Calculations on Ge4O3F9 [#146] with r2SCAN+rVV10 yield a mass per unit volume of 4.13 g cm⁻³ and an E_coh of 4.25 eV atom⁻¹.

Calculations on Cs2MgSnTe4 [#15] with r2SCAN+rVV10 yield a mass per unit volume of 4.48 g cm⁻³, an energy relative to the most stable decomposition products of 24 meV per atom and an E_coh of 3.03 eV atom⁻¹.